Q: What does PET-MAD-S 1.6 (machine-learned potential) give for Ti<sub>3</sub>Mo<sub>5</sub> (P4mm, No. 99)?
A: The bulk modulus B<sub>0</sub> is 152 GPa.

Q: What does rVV10 give for ordered Hf<sub>0.25</sub>Zr<sub>0.75</sub>S<sub>0.25</sub>Te<sub>1.75</sub> (P3m1, No. 156)?
A: The bulk modulus B<sub>0</sub> is 30 GPa.

Q: What does PET-OMat-S+D3(BJ) (machine-learned potential) give for BaCaPBr (R3m, No. 160)?
A: The bulk modulus B<sub>0</sub> is 33 GPa.

Task: estimate the rVV10 result for YClI<sub>2</sub> (C2/m, No. 12).
Answer: bulk modulus B<sub>0</sub> 11 GPa

Task: estimate the SevenNet-l3i5 (machine-learned potential) result for LiIrSe2 (P-3m1).
Answer: bulk modulus B<sub>0</sub> 50 GPa

Q: What does PET-MAD-S 1.6 (machine-learned potential) give for TaV<sub>4</sub> (I4/m, No. 87)?
A: The bulk modulus B<sub>0</sub> is 146 GPa.

Task: estimate the HSE06 result for LaPdSb (F-43m).
Answer: bulk modulus B<sub>0</sub> 83 GPa

Task: estimate the PBEsol result for ordered TiPtGe<sub>0.5</sub>Si<sub>0.5</sub> (P-4m2, No. 115).
Answer: bulk modulus B<sub>0</sub> 175 GPa

Q: What does HSE06 give for SrOsIrSe<sub>6</sub> (P312, No. 149)?
A: The bulk modulus B<sub>0</sub> is 85 GPa.

Task: estimate the PET-OMat-S+D3(BJ) (machine-learned potential) result for ordered ZnCl<sub>1.5</sub>Br<sub>0.5</sub> (Pmm2, No. 25).
Answer: bulk modulus B<sub>0</sub> 18 GPa

Task: estimate the PET-OMAD-S (machine-learned potential) result for yttrium scandate (YScO<sub>3</sub>) (R3c, No. 161).
Answer: bulk modulus B<sub>0</sub> 150 GPa

Task: estimate the MACE-MPA-0 (machine-learned potential) result for LaCuZnGa<sub>2</sub> (I-4m2, No. 119).
Answer: bulk modulus B<sub>0</sub> 70 GPa